Calculated properties

r2SCAN gives Ba2CuPt3Sn4 [P-4m2] (pressure: 0.5 GPa) a theoretical band gap of 0.00 eV.
HSE06 predicts that Lu2MgS3 [P-3m1] has a theoretical band gap of 0.00 eV.